Simulation summary

BaGa5Pt2 in #71 / r²SCAN / average net Bader charge per Ba atom: 1.27 e / average net Bader charge per Pt atom: -1.43 e / average net Bader charge per Ga atom: 0.32 e
BBaNO in #14 / r²SCAN / average net Bader charge per Ba atom: 1.55 e / average net Bader charge per B atom: 2.27 e / average net Bader charge per O atom: -1.59 e / average net Bader charge per N atom: -2.23 e
CLa2MgSb in #123 / r²SCAN / average net Bader charge per La atom: 1.46 e / average net Bader charge per Mg atom: 1.45 e / average net Bader charge per C atom: -2.44 e / average net Bader charge per Sb atom: -1.92 e
Ag2BaZn2 in #2 / r²SCAN / average net Bader charge per Ba atom: 1.27 e / average net Bader charge per Ag atom: -0.58 e / average net Bader charge per Zn atom: -0.05 e
Ca2GaZn6 in #164 / r²SCAN / average net Bader charge per Ca atom: 1.34 e / average net Bader charge per Zn atom: -0.33 e / average net Bader charge per Ga atom: -0.71 e
K12O7Pa in #148 / r2SCAN+rVV10 / average net Bader charge per K atom: 0.59 e / average net Bader charge per Pa atom: 2.82 e / average net Bader charge per O atom: -1.42 e
Cu4PdSc5 in #123 / r²SCAN / average net Bader charge per Sc atom: 1.51 e / average net Bader charge per Pd atom: -1.64 e / average net Bader charge per Cu atom: -1.48 e
GaMo3NPt in #198 / r²SCAN / average net Bader charge per Mo atom: 0.88 e / average net Bader charge per Pt atom: -1.38 e / average net Bader charge per Ga atom: 0.26 e / average net Bader charge per N atom: -1.50 e
Al2CaO6Si in #13 / r²SCAN / average net Bader charge per Ca atom: 1.62 e / average net Bader charge per Al atom: 2.58 e / average net Bader charge per Si atom: 3.32 e / average net Bader charge per O atom: -1.69 e
Na2Sc2Se6Zr in #12 / r2SCAN+rVV10 / average net Bader charge per Na atom: 0.86 e / average net Bader charge per Sc atom: 1.81 e / average net Bader charge per Zr atom: 2.09 e / average net Bader charge per Se atom: -1.24 e
Zr2Fe3Cu in P63/mmc / r²SCAN / average net Bader charge per Zr atom: 1.28 e / average net Bader charge per Fe atom: -0.58 e / average net Bader charge per Cu atom: -0.84 e
SrZn2Al5 in Immm / r²SCAN / average net Bader charge per Sr atom: 1.33 e / average net Bader charge per Zn atom: -1.55 e / average net Bader charge per Al atom: 0.35 e
Ga2MgPd4Sc in #123 / r²SCAN / average net Bader charge per Sc atom: 1.64 e / average net Bader charge per Mg atom: 1.61 e / average net Bader charge per Pd atom: -0.94 e / average net Bader charge per Ga atom: 0.26 e
CaCo4P4Y in #123 / r²SCAN / average net Bader charge per Ca atom: 1.37 e / average net Bader charge per Y atom: 1.72 e / average net Bader charge per Co atom: 0.02 e / average net Bader charge per P atom: -0.79 e
Al2GaTi5 in #139 / r²SCAN / average net Bader charge per Ti atom: 0.65 e / average net Bader charge per Ga atom: -1.62 e / average net Bader charge per Al atom: -0.81 e
Br6LiPuTl2 in #14 / r2SCAN+U / average net Bader charge per Li atom: 0.92 e / average net Bader charge per Tl atom: 0.72 e / average net Bader charge per Pu atom: 1.94 e / average net Bader charge per Br atom: -0.72 e